1. ScPdPtAg (space group Pmmm): r²SCAN reflectance (450 nm) 63 %, reflectance (550 nm) 62 %, reflectance (633 nm) 61 %, reflectance (650 nm) 61 %
2. D019 Mg$_3$Al: r²SCAN electrons per atom (filled shells, Al 3p) 3.5, band centre from the Fermi level (filled shells, Al 3p) -2.61 eV
3. CoRuSn$_4$ (space group I422), 99Ru Mössbauer parameters: r²SCAN isomer shift against Ru metal (Ru) -0.61 mm/s
4. Am(BH$_4$)$_2$ (space group Fdd2): r²SCAN effective density of valence states at 300 K 9.7e+19 per cm³, distance to the next valence band of its spin 0.01 eV
5. Sr3Zn4Ga4 (space group Immm): r²SCAN reflectance (450 nm) 44 %, reflectance (550 nm) 53 %, reflectance (633 nm) 58 %, reflectance (650 nm) 58 %
6. Sr$_2$Pd$_3$Zn (space group P6$_3$/mmc): r²SCAN electrons per atom (filled shells, Pd 4d) 9.6, band centre from the Fermi level (filled shells, Pd 4d) -2.85 eV, electrons per atom (filled shells, Zn 3d) 10, band centre from the Fermi level (filled shells, Zn 3d) -7.36 eV
7. Sm$_2$Pd$_2$Cd (space group P4/mbm): r²SCAN states at the Fermi level 0.64 per eV per atom
8. CaZrPt$_2$As$_2$ (space group P6$_3$/mmc): r²SCAN states at the Fermi level 0.38 per eV per atom